Within RPBE//rev-vdW-DF2, the reaction Ru(Me-amd)2(CO)2* → Ru(Me-amd)(CO)2* + Me-amd* on Ru(0001) precovered with 1.9 Me-amd per nm² (1.59 nm² cell, Me-amd: N,N'-dimethylacetamidinate) (remark: the reactant is unbound in this method, so this means little) is found to have an activation barrier relative to the adsorbed reactant of 0.55 eV.
Zn on Mg's site in MgO [Fm-3m] (charge +1, spin 1/2, about D2h symmetry, nucleus: Zn with 6 O at 2.02 to 2.13 Å, part of the defect, 2.02 Å from the atom with the most spin) was studied in PBEsol on HSE06 geometries (remark: not a gapped ground state in this method; the sign means little, as η is near 1), where its ⁶⁷Zn quadrupolar coupling constant CQ equals -13.7 MHz.
Within LDA on r2SCAN+rVV10 geometries, a free-standing (-111) slab of monoclinic (P21/c) ZrO2 with 6 cation layers (with 2 H2O taken up on each face, doped with 1 Sr for Zr and 1 O vacancy per 44 Å² cell, dopants in the outermost cation layer) (remark: the same calculation in r2SCAN+rVV10 missed its lab check; includes a lasting rearrangement of the host) is found to have a Sr segregation energy relative to the central layer of the film, negative for favorable segregation of -2.054 eV per Sr.
one adsorbed Zr atom on an Ni(100) substrate was studied in r2SCAN+rVV10 (remark: this method missed its lab check on barriers; the adatom is metastable, as it's lower once it enters or rearranges the surface), where its surface migration energy by the hopping mechanism, easiest direction equals 0.491 eV.
Within r2SCAN ΔSCF on r2SCAN+rVV10 geometries, an O atom (bonded to 3 W of the surface) of reacted HCOOH (split into CH2O (on W) and O (on W)) on W(110) with one threefold-site O atom per two top-layer W atoms (2×1 periodicity) (coverage 0.88 per nm²) (remark: its lab check passed, but had no case like this; other products may be lower) is found to have a BE(O 1s) relative to the Fermi edge with single-line experimental calibration of 530.31 eV.
Within r2SCAN molecular dynamics, one impact of a neutral 25 eV H atom on siloxane-terminated bare α-quartz SiO2(0001) (incident along the normal, aimed at a point 0.1 Å from the highest Si atom, on a line that passes 1.57 Å from O at the top and 1.51 Å from O 0.1 Å below the top, slab at 0 K, depths below the host's highest atom, negative above it) (remark: the pseudopotentials make the closest collision's repulsion too low; one trajectory, not a mean) is found to have a potential energy gain after 5.8 fs of 1.81 eV, a potential energy gain after 6.8 fs of 0.72 eV, a potential energy gain after 7.7 fs of 0.67 eV, a potential energy gain after 8.7 fs of 0.94 eV and a potential energy gain after 50.2 fs of 1.20 eV.
Within r2SCAN molecular dynamics, a knocked-on hafnium atom in hafnium(IV) oxide (HfO2) (monoclinic baddeleyite structure, axes a < b < c, β = 99°, bonded to 7 O, 192-atom cell at 0 K, kicked about 3° off [010], 38° from pointing at a bonded neighbour, on a line that passes 1.3 Å from the O atom 1.6 Å ahead, one trajectory after a recoil of 42.8 eV) is found to have an instantaneous KE of the primary recoil (t = 92.12 fs) of 2.15 eV, an instantaneous KE of the primary recoil (t = 137.05 fs) of 0.70 eV, an instantaneous KE of the primary recoil (t = 207.14 fs) of 0.26 eV, an instantaneous KE of the primary recoil (t = 311.03 fs) of 0.13 eV and an instantaneous KE of the primary recoil (t = 465.94 fs) of 0.04 eV.
Within B3LYP-D4/C-PCM, the second intermediate in the aqueous cleavage of the Si-Si bond of Si(OH)3-SiH2F (a cluster model of silicon) by OH⁻ (3 further explicit waters, etchant at 1 mol/L, associative path; at this point: with the bond broken and a new group on the center) is found to have a Si–Si distance to the leaving group of 4.200 Å.